Crystal	Space group	System	Method	Remark	Result
Pd$_{2}$Al	Pnma, No. 62	(1 0 0)-oriented surface, t$_{film}$ = 5.4 Å	HSE	doubtful: it includes the strain energy of another functional's geometry	specific surface energy 1.70 J/m2
Au$_{3}$CuSn$_{3}$	R$\bar{3}$, No. 148	-	PET-OMat-S (machine-learned potential)	-	heat of formation -0.07 eV/atom
BaAg2AlSe4	I222	neutral Ag-on-Al antisite, 32-atom cell	SCAN+rVV10	-	average DOS within approximately ±0.4 eV of the Fermi level 0.391 states/eV per atom
MnNiN$_{2}$	I$\bar{4}$2d, No. 122	-	GGA-PBEsol	-	heat of formation -0.21 eV/atom
HgGeSe	P3m1	-	optB88-vdW	-	average DOS within approximately ±0.4 eV of the Fermi level 0.193 states/eV per atom
CaYCu$_{2}$Ge$_{2}$	P$\bar{3}$m1, No. 164	(11$\bar{2}$0)-oriented surface, t$_{film}$ = 4.2 Å	GGA-PBEsol	-	average DOS within approximately ±0.2 eV of the Fermi level 0.825 states/eV per atom
Zr3TiIn3Se8	R-3m	neutral In vacancy, 30-atom cell	r²SCAN	-	average DOS within approximately ±0.4 eV of the Fermi level 0.545 states/eV per atom
SrIrNiSb$_{2}$	P4/nmm, No. 129	(1 0 0)-oriented surface, t$_{film}$ = 6.8 Å	r²SCAN	-	workfunction 3.80 eV
CoFePdNi	P2/m, No. 10	-	EAM (force field)	-	mean atomic volume 12.3 Å^3/atom
Li$_{3}$ClI$_{2}$	Imm2, No. 44	Te on the I site, substituted fraction x = 1/10	MACE-MPA-0 (machine-learned potential)	-	substitutional energy 2.06 eV
Ba$_{4}$BiI$_{5}$	Immm, No. 71	(1 0 0)-oriented surface, t$_{film}$ = 10.3 Å	GGA-PBEsol	-	calculated direct gap E$_{g}$,dir 0.873 eV
K$_{2}$PdSe$_{2}$	Cmc2$_{1}$, No. 36	-	HSE	-	a-axis lattice constant 3.782 angstrom; b 12.04 angstrom; cell length c 12.39 angstrom; crystal density 4.034 g/cm³; mean NN distance 2.821 angstrom; mean Se–neighbor distance (2 nearest neighbors) 2.489 angstrom